Simulation summary

Crystal	Case	Method	d_min(N–Ir), adsorbate N to surface Ir [Å]	Length of the N–H bond in the adsorbed state [Å]
NH2 adsorbed on Ir(111) already carrying 13.6 F adatoms per square nanometre	surface cell area 1.03 nm²	rev-vdW-DF2	2.07	1.04